Computed values

[PBEsol] manganese incorporated on the ruthenium sublattice at the Σ5 (310) symmetric tilt grain boundary about [001] in CsCl-type RuAl, 1.18 solute atoms per nm² (remark: not checked against measurements): segregation energy at the most favorable site relative to the corresponding bulk RuAl site, negative if segregating = -0.31 eV